pristine Rh(111), intact adsorbed HCHO, surface coverage 1.01 nm⁻²
functional: r2SCAN on r2SCAN+rVV10 geometries
work function with the adsorbate: 4.98 eV

pristine Ru(0001), intact adsorbed SiH3, surface coverage 0.99 nm⁻²
functional: r2SCAN on r2SCAN+rVV10 geometries
remark: at best metastable, as a reacted form is lower
work function with the adsorbate: 4.95 eV

bare RuAl (110) substrate, reacted Sn(NMe2)4 (split into C6H18N3Sn (on Al and Ru) and C2H6N (on Al and Ru)), surface coverage 1.00 nm⁻²
functional: r2SCAN on r2SCAN+rVV10 geometries
remark: other products may be lower
work function with the adsorbate: 3.78 eV

bare C54-TiSi2(001), reacted O2 (split into 2 × O (on Si and Ti)), coverage 0.64 per nm²
functional: r2SCAN on r2SCAN+rVV10 geometries
remark: the thin slab distorts; the surface is metastable, as it has a lower form; other products may be lower
work function with the adsorbate: 4.16 eV

bare NiAl (110) substrate, reacted Mo(CO)6 (split into C5MoO5 (on Al and Ni) and CO (on Ni)), surface coverage 1.08 nm⁻²
functional: r2SCAN on r2SCAN+rVV10 geometries
remark: other products may be lower
work function with the adsorbate: 5.17 eV

pristine Mo(110), reacted GaEt3 (split into C4H10Ga (on Mo) and C2H5 (on Mo)), surface coverage 0.89 nm⁻²
functional: r2SCAN on r2SCAN+rVV10 geometries
remark: other products may be lower
work function with the adsorbate: 3.80 eV

pristine Cu(111), intact adsorbed SiH4, surface coverage 1.14 nm⁻²
functional: r2SCAN on r2SCAN+rVV10 geometries
work function with the adsorbate: 4.59 eV

Ir(111)-(2×2) with 0.25 ML of O in fcc sites, intact adsorbed Pt(MeCp)Me3, surface coverage 0.98 nm⁻²
functional: r2SCAN on r2SCAN+rVV10 geometries
work function with the adsorbate: 4.16 eV

bare TiN (100) substrate, intact adsorbed SiCl4, surface coverage 0.86 nm⁻²
functional: r2SCAN on r2SCAN+rVV10 geometries
remark: at best metastable, as a reacted form is lower
work function with the adsorbate: 3.60 eV

bare CoSi2(111) slab whose topmost trilayer is Si–Co–Si, intact adsorbed CpH, surface coverage 0.91 nm⁻²
functional: r2SCAN on r2SCAN+rVV10 geometries
work function with the adsorbate: 4.41 eV

bare W(110), intact adsorbed aniline, coverage 0.88 per nm²
functional: r2SCAN on r2SCAN+rVV10 geometries
work function with the adsorbate: 3.64 eV

bare NiSi(010), in the setting Pnma, whose b is the shortest axis, intact adsorbed TaCl5, coverage 0.89 per nm²
functional: r2SCAN on r2SCAN+rVV10 geometries
remark: the thin slab distorts; the surface is metastable, as it has a lower form; at best metastable, as a reacted form is lower
work function with the adsorbate: 5.17 eV